Computed values

With hybrid DFT (HSE06), we obtain for AlGaAgCuTe4 in C2 an enthalpy of mixing ΔH_mix from the I-42m end members Cu2GaAlTe4 and Ag2GaAlTe4 of 3.909 meV per atom.